| compound | symmetry | case | method | remark | result |
|---|---|---|---|---|---|
| HF-mediated Ga–As bond scission in the GaAs model cluster Ga(OH)$_{2}$(H$_{2}$O)-AsH$_{2}$ in water | - | 6 added explicit waters, c(etchant) = 1 mol/L, via initial addition of the new group to the metal | ωB97M-V/SMD//B3LYP-D4 | this method missed its lab check; in ωB97M-V/SMD it lies below a neighboring minimum, so is no barrier from that side; includes the metal's uptake of water; the metal may hold too few waters | Gibbs energy of the third transition state relative to the separated reactants (Ga-As breaks, 25 °C) -4.6 kJ/mol |
| the aqueous cleavage of the Si-Si bond of SiH2F-SiH3 (a cluster model of silicon) by HF2⁻ with NH4⁺ | - | 3 further explicit waters, etchant at 1 mol/L, its parts already together, associative path | ωB97M-V/C-PCM//B3LYP-D4 | this method missed its lab check | Gibbs energy of the product complex relative to the separated reactants (25 °C) -118.0 kJ/mol |
| periclase (magnesium monoxide) | - | defect pair of Na on the Mg site and Ti on the Mg site, charge -1, spin 1, about C2v symmetry, nucleus: Ti with 6 O at 2.13 to 2.20 Å, part of the defect and with the most spin | PBEsol on HSE06 geometries | transition-metal guests' couplings missed their lab check; much of the isotropic part may be the PAW potential's error; the orbital term is left out, and may be large | isotropic ⁴⁷Ti hyperfine coupling a 29.9 MHz |
| Al6Re | Cmcm | 0.2 at.% excess Re | PBEsol + dilute-defect thermodynamics | the same calculation in r2SCAN missed its lab check on diffusion in compounds; a lower path may exist; may not be converged with the cell's size | effective activation energy at 300 °C of diffusion by the Re vacancy, formation plus migration (along a) 6.83 eV |
| reaction AlCl* + H* → Al* + HCl* on Al/Cu-terminated θ-CuAl2(101) | - | - | optB88-vdW//rev-vdW-DF2 | this method puts whole depositions too far uphill | reaction energy (each species adsorbed separately) 1.57 eV |
| amorphous ternary oxide containing indium and zinc in a mole ratio of 1 to 1 | - | O atom (bonded to 3 In and 1 Zn; 3.00 Å from the defect) at an O vacancy (charge +2; the missing O was bonded to 2 In and 2 Zn; nearest metals Zn at 2.1 Å, In at 2.3 Å, Zn at 2.5 Å, In at 3.0 Å and In at 3.6 Å) | LAK on r2SCAN geometries | such values missed their lab check; a learned potential made the glass; includes a lasting rearrangement of the glass; the sign means little, as η is near 1 | quadrupole coupling C_Q of ¹⁷O -3.08 MHz |
| beta-gallia | No. 12 | Rh on the Ga site, charge +1, spin 1/2, on the Ga site with 6 O at a mean 2.00 Å, about Cs symmetry, nucleus: Ga with 6 O at 1.92 to 2.10 Å, 3.08 Å from the atom with the most spin, mean of 2 alike | hybrid DFT (HSE06) | the isotropic part lacks core polarization | principal ⁶⁹Ga hyperfine value (smallest in size) -7.05 MHz; principal ⁶⁹Ga hyperfine value (middle in size) -8.33 MHz; principal ⁶⁹Ga hyperfine value (largest in size) -8.45 MHz |
| diamond cubic elemental silicon | - | defect pair of substitutional In and a Ni interstitial, μ$_{tot}$(q = 0) = 1 μB, μ$_{tot}$(q = -1) = 0 μB, q = -1 in a metastable atomic configuration | HISS | such values missed their lab check | vertical emission energy if radiative (electron capture at charge 0) 0.27 eV; vertical photoionization energy (electron release from charge -1) 0.49 eV; vertical emission energy if radiative (hole capture at charge -1) 0.93 eV; vertical photoionization energy (hole release from charge 0) 1.15 eV |
| Si0.5Ge0.5(100), with OH on each dimer's Si and H on its Ge, on alternate sides of the row | - | band of the Ge-H stretch of GeH bonded to Ge and two Si (one mode per cell) at the reacting site after the step O-H* + MoO2Cl2 → O-MoO2Cl* + HCl, 1.2 nm² cell | rev-vdW-DF2 | one random arrangement of the alloy; the product may have lower forms | mean length of the stretching bonds 1.548 Å |
| single Al adatom at a B-type step on Al(111) with Cu in every other edge site | - | - | transition-state theory on PBEsol with r2SCAN+rVV10's prefactor | the same calculation in r2SCAN+rVV10 missed its lab check on barriers; the added element's arrangement is assumed | rate per path of descending the step by a hop (25 °C) 2.4e+08 s⁻¹; rate per path of descending the step by a hop (100 °C) 1.6e+09 s⁻¹; rate per path of descending the step by a hop (250 °C) 1.4e+10 s⁻¹; rate per path of descending the step by a hop (400 °C) 4.8e+10 s⁻¹ |
| reaction Ti(N(CH3)2)3Cp(g) + N2H4(g) → TiN(s) + CpH(g) + HN(CH3)2(g) + 2 CH3NCH2(g) + 1/2 H2(g) + NH3(g) | - | - | optB88-vdW//rev-vdW-DF2 | this method missed its lab check, putting depositions too far uphill | electronic reaction energy -0.07 eV; reaction free energy with each gas at 1 bar (200 °C) -2.97 eV; reaction free energy with each gas at 1 bar (300 °C) -3.50 eV; reaction free energy with each gas at 1 bar (400 °C) -4.01 eV |
| amorphous InGaZnO_x (In/Ga/Zn molar ratio 10/1/1) | - | H on metal at an O vacancy holding one H (charge +1) | HSE06 on r2SCAN geometries | such values missed their lab check, which had only other elements; a learned potential made the glass; some sites aren't minima in HSE06 | size of the quadrupole coupling C_Q of ²H (mean over 21 sites) 0.054 MHz; size of the quadrupole coupling C_Q of ²H (lowest of 21 sites) 0.025 MHz; size of the quadrupole coupling C_Q of ²H (highest of 21 sites) 0.068 MHz; scatter (1σ) of the size of the quadrupole coupling C_Q of ²H (over 21 sites) 0.013 MHz; size of the quadrupole coupling C_Q of ²H (mean over the 13 sites where it's bonded to 2 In) 0.052 MHz; size of the quadrupole coupling C_Q of ²H (mean over the 4 sites where it's bonded to 1 In and 1 Ga) 0.063 MHz |
| P21/c monoclinic phase of Hf$_{0.5}$Zr$_{0.5}$O$_{2}$ with Al dopants on 12.5% of cation sites and Mo co-dopants on 6.25% | - | zero external stress, random alloy modelled by one Hf$_{13}$Zr$_{13}$Al$_{4}$Mo$_{2}$O$_{64}$ SQS | r2SCAN+rVV10 | - | mean Born effective charge of Al 3.40 e; mean Born effective charge of Hf 5.21 e; mean Born effective charge of Zr 5.23 e; mean Born effective charge of Mo 6.05 e; mean Born effective charge of O -2.52 e |
| β-Si3N4(10-10) with 4.5 NH2 and 4.5 NH per nm² | - | O atom (in CHO2; bonded to C; accepting an H bond from N) of the adsorbed product of the step NH2* + HCOOH → O2CH* + NH3, coverage 0.76 per nm² | HSE06 ΔSCF on r2SCAN+rVV10 geometries | its lab check passed, but had no case like this; the product may have lower forms; less sure, as electrons probably drifted into a level that the hole pulls down | core-level O 1s binding energy (from the vacuum level of the adsorbate-free surface, calibrated to one measured line) 536.63 eV |
| bare (110) surface of RuAl | - | ordered monolayer of the carboxylic acid C7HF5O2 (R-COOH → RCOO* + ½ H2, R = pentafluorophenyl), coverage 2.66 molecules nm⁻², 1 per surface cell | rev-vdW-DF2 | this kind of calculation missed its lab check; r2SCAN+rVV10's magnetism here may be an artefact; such changes were mostly too negative | change in work function on coating 0.26 eV |
| antipolar orthorhombic Pbca ZrO$_{2}$ with a neodymium cation fraction of 6.25% and a compensating oxygen-vacancy concentration of 1.56% of O sites | - | epitaxially strained to the (111) plane of the polar phase at 0% biaxial strain, in its own lowest-energy orientation, single Zr$_{30}$Nd$_{2}$O$_{63}$ SQS | DFT (LDA) | not checked against measurements | shortest edge of the pseudocubic cell 5.017 Å; middle edge of the pseudocubic cell 5.065 Å; longest edge of the pseudocubic cell 5.229 Å |
| 4H-carborundum | - | defect pair of S on the C site and a native C interstitial, 4H polytype, charge +1, C1 symmetry, local vibrational mode: the 2nd highest of 2 found about its light atoms, mainly a stretch of Si-C | DFT (r2SCAN) | may lie within the host's longitudinal optical band | harmonic wavenumber 978 cm-1; harmonic wavenumber (¹³C in place of ¹²C at the defect's C) 969 cm-1 |
| the reactant complex of the gas-phase ligand exchange ZrHF3 + BH3 → ZrH2F2 + BH2F | - | singlet | ωB97X-D3(BJ) | - | B-F distance (bond that the reaction forms) 3.46 Å; B-F Mayer bond order (bond that the reaction forms) 0.00 |
| unterminated amorphous InGaZnO$_{4}$ | - | one impact of a neutral 25 eV H atom, along the normal, aimed 0.1 Å from the highest In atom, closest distance of the line 1.69 Å to O at the top and 0.10 Å to In 1.2 Å below the top, with the slab at 0 K, depths taken from the host's highest atom, positive beneath, negative above | r2SCAN molecular dynamics | the pseudopotentials make the closest collision's repulsion too high; one trajectory, not a mean; a learned potential made the glass | kinetic energy of the projectile (at 0.1 fs) 25.04 eV; kinetic energy of the projectile (at 1 fs) 25.08 eV; kinetic energy of the projectile (at 1.9 fs) 25.12 eV; kinetic energy of the projectile (at 2.9 fs) 24.42 eV; kinetic energy of the projectile (at 3.8 fs) 13.09 eV; kinetic energy of the projectile (at 4.4 fs) 0.38 eV |
| TaAl$_{3}$ (tantalum trialuminide) | No. 139 | D0₂₂ structure, uniaxial strain normal to (001), lateral dimensions fixed | DFT (r2SCAN) | - | strain energy (at 1.2% tensile strain) 2.1 meV/atom; strain energy (at 3% tensile strain) 12.6 meV/atom; strain energy (at 6% tensile strain) 47.7 meV/atom; strain energy (at 9% tensile strain) 101.3 meV/atom; strain energy (at 12% tensile strain) 169.7 meV/atom; strain energy (at 15% tensile strain) 249.2 meV/atom |
| Ru (elemental ruthenium) | No. 194 | unsupported (11$\bar{2}$0) film with a thickness of 0.68 nm, made, slab of 5 atomic layers, ordered Cl adlayer (5 atoms/nm²) on the top surface | PBEsol on rescaled r2SCAN geometries | functionals differ widely on its moments | density of states at the Fermi level (per atom of the conductor) 1.45 states/(eV atom) |
| TaN (tantalum(III) nitride) | No. 187 | unsupported (0001) film with a thickness of 1.3 nm, made, 9-atomic-layer slab, Ta termination on both surfaces, ordered N overlayer adsorbed on the upper one at a coverage of 6.7 atoms/nm² | PBEsol on rescaled r2SCAN geometries | a slightly lower magnetic state may exist | density of states at the Fermi level (per atom of the conductor) 0.294 states/(eV atom) |
| hydrogenated amorphous SiC with 42 atomic percent hydrogen (simulated as Si$_{40}$C$_{44}$H$_{60}$) | - | reaction Si-CH3 + H2S → Si-SH + CH4 of one molecule with one Si-CH3 bond, for cleavage of one typical Si–C bond of length 1.88 Å, Si center bound to 4 C, departing C bound to 3 H and 1 Si, angles at C of 106°, 108° and 120° to the bond | transition-state theory on r2SCAN+rVV10 | not checked against measurements; the glass is a bond-switching model; may be several orders of magnitude too high; no tunnelling or back reaction | log10 of the rate constant in s⁻¹ (once the molecule is beside the bond, 25 °C) -15.1; log10 of the rate per bond in s⁻¹ (in equilibrium with the gas at 1 bar, 25 °C) -32.9 |
| hexagonal lanthanum(III) oxide | No. 164 | defect pair of Zr on the La site and the O vacancy, charge +1, on the O site with 6 La at 2.73 Å, atom: Zr with 5 O at 2.05 to 2.23 Å, part of the defect | r2SCAN ΔSCF | such values missed their lab check, which had only other elements | initial-state part of the Zr 3d shift (relative to Zr on La's site at charge +1) -0.25 eV |
| gaseous Co(OAc)3 | - | name: tris(acetato)cobalt | ωB97M-V//ωB97X-D3(BJ) | - | ground-state spin multiplicity 1 |
| rocksalt-structured AlN with 4.17% of its cation sites taken by Be and 4.17% by Zr | - | zero external stress, random alloy modelled by one Al$_{44}$Be$_{2}$Zr$_{2}$N$_{48}$ SQS | DFT (PBEsol) | the same calculation in r2SCAN+rVV10 missed its lab check | energy relative to the wurtzite phase 211.6 meV per formula unit |
| diamond(111), with one H on each top C atom, after adsorbing 2.3 O per nm² | - | reaction H2O(g) → O(surface) + H2(g), 0.88 nm² supercell | r2SCAN+rVV10 | this method missed its lab check on metals | mean reaction energy (from zero up to this coverage) 0.76 eV |
| [Ce(C$_{2}$H$_{3}$O$_{2}$)$_{3}$(H$_{2}$O)$_{4}$] species in an aqueous medium | - | distorted tricapped trigonal prismatic, doublet, ligand bound by 5 carboxyl O; ligand, in any protonation state: acetate | ωB97M-V/SMD//B3LYP-D4 with no outer waters | - | intrinsic atomic orbital charge on Ce 1.38 e; mean intrinsic atomic orbital charge per acetate ligand -0.62 e; mean intrinsic atomic orbital charge per water ligand 0.12 e; intrinsic atomic orbital charge on the most positive H 0.424 e; spin population on Ce 1.01 |
| Al(CH$_{3}$)$_{2}$Cl* → Al(CH$_{3}$)$_{2}$* + Cl* step on a NiAl(110) slab with Al/Ni termination and 2.4 acac per nm² already adsorbed | - | 1.64 nm² cell, acac: acetylacetonate | optB88-vdW//rev-vdW-DF2 | the same calculation in rev-vdW-DF2 missed its lab check on clean surfaces' barriers; the saddle has no imaginary mode on a rigid slab | activation barrier from the adsorbed reactant 0.02 eV; energy of the transition state relative to the gas-phase reactant -1.23 eV |
| amorphous ternary oxide containing gallium and zinc in a mole ratio of 1 to 2 | - | Zn atom (bonded to 4 O; 3.65 Å from the defect) at interstitial H (charge +1; as a hydroxyl; nearest metals Ga at 2.4 Å, Zn at 2.5 Å, Zn at 2.6 Å, Zn at 2.8 Å and Ga at 2.9 Å) | LAK on r2SCAN geometries | such values missed their lab check; a learned potential made the glass; includes a lasting rearrangement of the glass | quadrupole coupling C_Q of ⁶⁷Zn -22.1 MHz |
| H-covered AlN(000$\bar{1}$) | - | reaction InCH3(g) + H* → InH(CH3)* (insertion in a surface bond) at a surface N atom, H on three of every four top atoms, 1.00 nm² cell | RPBE//r2SCAN+rVV10 | not checked against measurements | adsorption energy before reaction (negative if bound) -0.36 eV; reaction energy (from the separated reactants to the product) 0.00 eV |
| dissociation of adsorbed SiH$_{3}$Cl into SiH$_{2}$Cl* and H* on Ni-terminated δ-Ni$_{2}$Si(100) (lattice parameters b < a < c) bearing 5.7 Cl atoms per nm² | - | supercell area of 1.05 nm² | optB88-vdW//rev-vdW-DF2 | the same calculation in rev-vdW-DF2 missed its lab check on clean surfaces' barriers; the barrier may be too high, as the path starts above the reactants' lowest state | reverse activation barrier from the separately adsorbed products 0.62 eV; energy of the transition state relative to the gas-phase reactant -0.94 eV; energy of the transition state less that on the clean surface, both relative to the gas 0.71 eV |